Simulation summary

Formula & Symmetry & Theory & Electrons per atom (filled shells, Nb 4d) & Band centre from the Fermi level (filled shells, Nb 4d) [eV] & Electrons per atom (filled shells, V 3d) & Band centre from the Fermi level (filled shells, V 3d) [eV] & Electrons per atom (filled shells, Sn 5s) & Band centre from the Fermi level (filled shells, Sn 5s) [eV] \\
\hline
Nb$_3$V$_4$Sn$_2$ & P-3m1, #164 & r2SCAN & 4.4 & -2.17 & 3.9 & -1.79 & 1.3 & -8.84 \\